Calculated properties

Compound, System, Theory, Remark, Mean Br-Rh ICOHP (added Br bonded to 1 Rh) [eV], Mean Br-Rh bond order ICOBI (added Br bonded to 1 Rh)
"Br-covered Rh(111) at a coverage of 16.1 Br atoms/nm², starting from the clean surface", 0.75 nm² cell, r2SCAN+rVV10, "a rebuilt layer, which a real surface needn't reach; from a provisional projection; r2SCAN+rVV10's magnetism here may be an artefact", -2.84, 0.59